Computed values

Q: What does r2SCAN give for L10 IrTi (r2SCAN lattice parameters and atomic positions) (remark: the lattice has imaginary phonons at 295 K in one or more functionals)?
A: The product of bulk resistivity and electron mean free path for current along a, with constant mean free path is 8.01 ×10⁻¹⁶ Ω m², the resistivity–mean free path product for transport along c, constant-λ approximation is 5.30 ×10⁻¹⁶ Ω m² and the ρ_0λ from the directionally averaged conductivity in the constant-mean-free-path approximation is 6.85 ×10⁻¹⁶ Ω m².

Task: estimate the HSE06 result for V_O defect in the interface region of a-Al2O3 on a-InGaZn4O7 (6.4 Å into the amorphous InGaZn4O7 from interface 1, total charge 0, reaction: the O vacancy + H2 → 2 H on its cations) (remark: one path at one site in one model; not checked against measurements).
Answer: initial-state energy relative to the isolated neutral site and gas-phase H2 0.42 eV, apparent activation energy relative to the separated neutral site and gas-phase H2 1.45 eV and final-state energy relative to the isolated neutral site and gas-phase H2 0.20 eV

Q: What does r2SCAN+rVV10 give for the etch step (*O)3Si(CF3) + HF(g) + H2O(g) → (*O)2SiF(CF3) + *OH + H2O(g) (HF breaking the Si-O back bond, with H2O as the proton's relay) on (101) surface of α-cristobalite SiO2 with a single-silanol density of 4.9 nm⁻² (simulation cell of 1.63 nm²) (remark: not checked against measurements)?
A: The pre-reaction coadsorption energy of the two molecules (negative values indicate binding) is -1.40 eV, the overall reaction energy (isolated reactants to isolated products) is 0.79 eV and the net energy change from separated reactants to separated products at the best site located is -0.48 eV.

Q: What does rev-vdW-DF2 give for In-substituted TaSi2(10-12) (Si-terminated, one Si → In, site depth 1.9 Å)?
A: The height of the indium atom over the uppermost atoms of the pristine surface is -1.84 angstrom, the distance of In from the ideal lattice position is 0.07 angstrom, the distance between In and the closest Si atom is 2.67 angstrom, the distance between In and the closest Ta atom is 2.70 angstrom, the Bader charge of the indium atom is -0.09 e and the greatest distance moved by a host atom is 0.39 angstrom.

Task: estimate the r2SCAN ΔSCF on r2SCAN+rVV10 geometries result for a C atom (bonded to 4 Si of the surface) of reacted CF (split into C (on Si) and F (on Si)) on bare CoSi2(111), ending in a Si-Co-Si trilayer (coverage 0.91 per nm²) (remark: its lab check passed, but had no case like this; other products may be lower).
Answer: C 1s binding energy (referenced to the Fermi level, calibrated to one measured line) 282.57 eV

Task: estimate the RPBE result for Zn at the Σ5 [001] symmetric tilt grain boundary with (310) boundary plane in fcc Cu (solute coverage of 1.24 nm⁻²) (remark: the same calculation in r2SCAN missed its lab check).
Answer: segregation energy at the most stable site, relative to the most stable site in bulk Cu (negative = bound) -0.17 eV

Task: estimate the HSE06 on r2SCAN geometries result for the N recoil in N4Si3 (β-Si3N4 lattice, site off the triad axes, 3-fold coordinated by Si, cell size 182 atoms, temperature 0 K, [-0.5 1 -0.5 -0.02] knock-on aimed 62° off a bonded neighbour, N atom at a lateral offset of 0.0 Å and a forward distance of 4.8 Å, one event with 29.7 eV transferred to the struck atom) (remark: not checked against measurements).
Answer: excess energy of the relaxed damaged cell over the undamaged cell 9.95 eV

Q: What does PW6B95-D3(BJ)//ωB97X-D3(BJ) give for the gas-phase reaction WCl5 + Si(OH)(CH3)(OSiH3)2 → W(OSi(CH3)(OSiH3)2)Cl4 + HCl (second reactant: a molecular model of a silanol beside a methyl; surface modeled: a low-k organosilicate) (remark: not checked against measurements; strong spin-orbit coupling is left out)?
A: The Δ_rH(298 K) is -62.1 kJ/mol.

Task: estimate the r2SCAN result for a hydrogen interstitial next to oxygen on the arsenic site in AlAs (charge 0, Cs symmetry, local vibrational mode: the 7th highest of 10 found about its light atoms, in a phonon gap) (remark: its lab check passed, but had no case like this; further local modes may be missing).
Answer: wave number within the harmonic approximation 261 cm⁻¹, harmonic wavenumber with deuterium substituted for the hydrogen atom of the defect 258 cm⁻¹ and ω_harm (¹⁶O→¹⁸O at defect O) 256 cm⁻¹

Q: What does binary-encounter-Bethe (BEB) theory on Hartree-Fock orbitals with an ωB97M-V threshold give for gaseous CdI (name: cadmium monoiodide) (remark: not checked against measurements)?
A: The total electron impact ionisation cross-section at 70 eV is 9.86 Å², the total electron impact ionisation cross-section at 100 eV is 9.16 Å², the total electron impact ionisation cross-section at 200 eV is 6.99 Å², the total electron impact ionisation cross-section at 500 eV is 4.08 Å² and the total electron impact ionisation cross-section at 1000 eV is 2.49 Å².

Task: estimate the harmonic transition-state theory on RPBE//rev-vdW-DF2 result for the reaction MoCl4* + SiCl3* → MoCl3* + SiCl4* on Si-terminated hexagonal MoSi2(10-11) (remark: the surface itself rearranges; only an estimate, as no saddle converged; further bonds break past the saddle).
Answer: log10 of the forward rate constant in s⁻¹ at 200 °C, per site at unit coverages 5.8, log10 of the forward rate constant in s⁻¹ at 300 °C, per site at unit coverages 7.0, log10 of the forward rate constant in s⁻¹ at 400 °C, per site at unit coverages 7.8 and log10 of the backward rate constant in site⁻¹ s⁻¹ at 300 °C and unit coverages 1.9

Task: estimate the RPBE at r2SCAN's lattice result for a hydrogen interstitial next to fluorine on the oxygen site in zircon (O4SiZr) (charge state -1, C1 symmetry).
Answer: H–Si bond length at the defect 1.475 angstrom and F–Si bond length at the defect 1.962 angstrom